K₂FeF₆ (C2/m) by r²SCAN+U → effective mass of electrons 6.30 m0